{"formula": "a-Al0.6Hf0.4O1.03N0.44 deposited on 4H-SiC", "xc": "r2SCAN", "remark": "a learned potential made the glass", "insulator density [g/cm³]": 6.05, "insulator's optical permittivity": 3.97}
{"formula": "a-Ti0.8Si0.2O2 deposited on 4H-SiC", "xc": "r2SCAN", "remark": "a learned potential made the glass", "insulator density [g/cm³]": 2.97, "insulator's optical permittivity": 3.90}